{"formula": "RbLiZn3O4", "sg": "Cm, monoclinic", "xc": "r2SCANh", "formation energy [eV per atom]": -1.7}
{"formula": "NaBO2", "sg": "Pa-3, cubic", "xc": "PBE", "formation energy [eV per atom]": -2.1, "lab value": "NaBO2 (R-3c): formation enthalpy -977 kJ/mol (298 K)"}
{"formula": "CsAgClF2", "sg": "I4/mcm", "xc": "r2SCAN", "formation energy [eV per atom]": -1.8}
{"formula": "Li2SnTeI2", "sg": "I4/mmm", "xc": "r2SCAN+rVV10", "formation energy [eV per atom]": -1.0}